Computed values

Q: What does DFT (LDA) give for Zr2TiSnS6Se2 [Cm, no. 8] (remark: doubtful: the cell and its end members may not have kept one structure)?
A: The mixing energy relative to ZrTiS3Se and ZrSnS3Se in the P3m1 structure is 26.55 meV atom⁻¹.